Computed values

[GGA-PBEsol] P impurity at the bcc W Σ5 (210)[001] symmetric tilt GB, 1.11 solute atoms per nm² (remark: the same calculation in r2SCAN missed its lab check): min. E_seg, E(most stable segregation site) − E(most stable site in bulk W) = -3.14 eV
[GGA-PBEsol] Si diffusion along the coherent interface of W(001) with TiN(001), matched at 1:1 surface cells, rotated by 0°, TiN strained by 5.9% and 5.9% (remark: the same calculation in r2SCAN missed its lab check; an idealized interface): solute segregation energy from the preferred site in bulk tungsten (negative for binding) = -0.23 eV